DFT results

Crystal, Symmetry, Functional, Long-wave birefringence by independent particles, Long-wave refractive index by independent particles
orthorhombic GaY3S6, "Cmc21, No. 36", "r2SCAN with independent particles and HSE06's gap, at long wavelengths", 0.053, 2.42